Calculated properties

Formula  Symmetry  Case  lab value  Method  Result
Li₂V₈Au₃H₇  I4̄m2  -  -  r²SCAN  ρ_calc 8.30 g/cm3; ΔE vs. competing phases 123 meV per atom; cohesive energy 3.54 eV atom⁻¹; N(E_F) 0.42 per eV per atom
ThB₂  P6/mmm  -  -  GGA-PBEsol  ρ_calc 10.66 g/cm3; N(E_F) 0.30 per eV per atom
Ca3Y5As4  R-3m  -  -  r²SCAN  ρ_calc 3.84 g/cm3; ΔE vs. competing phases 43 meV per atom; cohesive energy 4.36 eV atom⁻¹; N(E_F) 0.45 per eV per atom
Na₂LiPd₄In  P4/mmm  -  -  r²SCAN  ρ_calc 7.28 g/cm3; cohesive energy 3.16 eV atom⁻¹; N(E_F) 0.24 per eV per atom
Au₃TlGe  P4mm  -  -  r²SCAN  ρ_calc 12.81 g/cm3; cohesive energy 3.25 eV atom⁻¹; N(E_F) 0.24 per eV per atom
SrV₂H₆  P6/mmm  -  -  r²SCAN  ρ_calc 3.69 g/cm3; ΔE vs. competing phases 67 meV per atom; cohesive energy 3.16 eV atom⁻¹; N(E_F) 0.08 per eV per atom
DyCuOSe  P4/nmm  -  -  r²SCAN  ρ_calc 8.19 g/cm3; ΔE vs. competing phases 9 meV per atom
HfTi₂S₆  R3̄  -  -  r²SCAN  ρ_calc 4.04 g/cm3; ΔE vs. competing phases 14 meV per atom; cohesive energy 5.30 eV atom⁻¹
LaBiO₂Se  I4mm  without spin polarization  -  r²SCAN  ρ_calc 7.79 g/cm3; cohesive energy 5.11 eV atom⁻¹
NiAsS  P2₁3  -  density = 5.9 g/cm³ (gersdorffite, average for mineral)  r²SCAN  ρ_calc 6.02 g/cm3; ΔE vs. competing phases -20 meV per atom; cohesive energy 3.87 eV atom⁻¹; N(E_F) 0.58 per eV per atom
YBiCu₂S₄  P3m1  -  -  GGA-PBEsol  ρ_calc 5.68 g/cm3
SrPbS₂  P4/mmm  -  -  r²SCAN  ρ_calc 5.50 g/cm3; ΔE vs. competing phases -6 meV per atom; cohesive energy 4.21 eV atom⁻¹